Within PBEsol, Ga2 Li1 Sn1 in Fm3̄m, no. 225 is found to have an enthalpy of formation of -0.08 eV/atom.
As3 Mg6 Sb1 in Cm, no. 8 was studied in PBEsol (remark: doubtful), where its average high-frequency dielectric constant equals 12.35 and its direction-averaged n(0) equals 3.514.
Within PET-MAD-S 1.6 (machine-learned potential), Mg1 Si1 Sr1 in P6̄m2, no. 187 is found to have a mean atomic volume of 27.9 Å³ per atom.
Within GW (G0W0 from PBE), As2 B1 Ga1 in P4̄m2, no. 115 is found to have a theoretical E_gap of 0.94 eV.
RbInTe2 in I4/mcm was studied in PBEsol, where its theoretical E_gap equals 1.02 eV.
Within PET-OMAD-S+D3(BJ) (machine-learned potential), As1 B1 Ga1 N1 in P6̄m2, no. 187 (-1% (0001) biaxial strain) is found to have a mean atomic volume of 14.8 Å³ per atom.
Within PBEsol, C1 Nb1 P1 V1 in R3m, no. 160 is found to have a C13 of 181.6 GPa, a C33 of 342.3 GPa, a C44 of 129.9 GPa, an orientationally averaged unscreened plasma frequency of 4.240 eV, a Drude plasma frequency for light polarized in the basal plane of 4.621 eV and a ħω_p,c of 3.351 eV.
cubic BAs in F-43m (-1.5% uniaxial strain along [110]) was studied in PBEsol, where its elastic strain energy equals 3.044 meV atom⁻¹ and its tension-positive uniaxial stress equals -4.769 GPa.